* ScYAsTe in Cm, #8: r²SCAN mean distance from Sc to its 6 nearest neighbours 2.898 Å, mean distance from Y to its 6 nearest neighbours 2.969 Å
* Na4Y2ScInSe8 in C2/m: HSE mean distance from Sc to its 6 nearest neighbours 2.756 Å, mean distance from In to its 6 nearest neighbours 2.790 Å
* GaSc2Y3Se6 in Cm, #8: r²SCAN mean distance from Sc to its 6 nearest neighbours 2.760 Å, mean distance from Ga to its 6 nearest neighbours 2.860 Å
* ScMg2Cu2 in P-1: GGA-PBEsol (remark: doubtful: the cells may differ in a second way, such as a distortion that only some of them made, so their differences needn't come from the stated change) mean distance from Sc to its 6 nearest neighbours 2.659 Å